HSE06 hybrid DFT predicts that Ag substituting for V in VIr3 (space group Pm-3m) (1 in 8) has a D(E) averaged from about 0.4 eV below to about 0.4 eV above EF of 0.446 states/eV per atom. r²SCAN+SOC gives a neutral Si vacancy (site 3 of 4) in Ti3Mo2Si3 (space group Amm2) (32-atom cell) a D(E) averaged from about 0.4 eV below to about 0.4 eV above EF of 0.717 states/eV per atom. HSE06 hybrid DFT gives Mg₂YCu₂Ge₂ (space group R-3m) a D(E) averaged from about 0.4 eV below to about 0.4 eV above EF of 0.165 states/eV per atom. DFT-LDA predicts that a neutral Al monovacancy (V_{Al}) (next to 6 Al, 2 Au and 6 Pd) in Pd₅AuAl₆ (space group P2/m) (24 atoms/cell) has a D(E) averaged from about 0.4 eV below to about 0.4 eV above EF of 0.322 states/eV per atom. HSE06 hybrid DFT predicts that In-site Pb (Pb_{In}) in Au₅In (space group R32) (1-in-4 replacement) (remark: doubtful) has a D(E) averaged from about 0.4 eV below to about 0.4 eV above EF of 0.263 states/eV per atom. DFT (PBEsol) predicts that a neutral Sr monovacancy (V_{Sr}) (site 1 of 2) in Sr₃Ta₂TiO₉ (space group P-3m1) (45 atoms/cell) has a D(E) averaged from about 0.4 eV below to about 0.4 eV above EF of 0.198 states/eV per atom. r2SCAN meta-GGA predicts that Cu₅P₂ (space group Ibam) has a D(E) averaged from about 0.4 eV below to about 0.4 eV above EF of 0.269 states/eV per atom. HSE06 hybrid DFT predicts that a neutral Sc vacancy (next to 6 Hf and 6 Sc) in Sc7Hf2 (space group P-31m) (27-atom cell) has a D(E) averaged from about 0.4 eV below to about 0.4 eV above EF of 1.159 states/eV per atom. optB88-vdW predicts that Nb₆PtB₇ (space group C2/c) (well-separated dopants) has a D(E) averaged from about 0.4 eV below to about 0.4 eV above EF of 0.364 states/eV per atom. r2SCAN meta-GGA gives a neutral Nb monovacancy (V_{Nb}) (next to 8 Nb) in TiNb₃ (space group Fm-3m) (32 atoms/cell) a D(E) averaged from about 0.4 eV below to about 0.4 eV above EF of 1.298 states/eV per atom. r2SCAN meta-GGA gives Pt-site Pd (Pd_{Pt}) (9-fold site) in HfPtAl (space group P-62c) (1-in-12 replacement) a D(E) averaged from about 0.4 eV below to about 0.4 eV above EF of 0.361 states/eV per atom. r²SCAN+rVV10 gives a neutral In-on-Ni antisite defect (In_{Ni}) in NiAu₂In (space group P4/mmm) (32 atoms/cell) a D(E) averaged from about 0.4 eV below to about 0.4 eV above EF of 0.456 states/eV per atom. r2SCAN meta-GGA gives Mn substituting for Co (site 3 of 3) in Co5CuAl6 (space group Cmmm) (5% Mn) a D(E) averaged from about 0.4 eV below to about 0.4 eV above EF of 0.400 states/eV per atom, a spin polarization near the Fermi level of 17.82 % and a largest on-site spin moment of 2.896 μ_B. EV93 predicts that a neutral Y-on-Sc antisite defect (Y_{Sc}) in Mg₁₄YSc (space group P4/mmm) (64 atoms/cell) has a D(E) averaged from about 0.4 eV below to about 0.4 eV above EF of 0.504 states/eV per atom. DFT-LDA predicts that a neutral Pt-on-Ni antisite in PtNiF2 (space group R-3m) (36-atom cell) has a D(E) averaged from about 0.4 eV below to about 0.4 eV above EF of 0.979 states/eV per atom, a spin polarization near the Fermi level of -18.92 %, a net spin magnetization integrated over the cell of 14.7 μ_B and a largest on-site spin moment of 1.577 μ_B. r2SCAN meta-GGA predicts that Hf substituting for Zr (site 1 of 4) in Zr5Ti3N8 (space group Cmm2) (1 in 10) has a D(E) averaged from about 0.4 eV below to about 0.4 eV above EF of 0.374 states/eV per atom.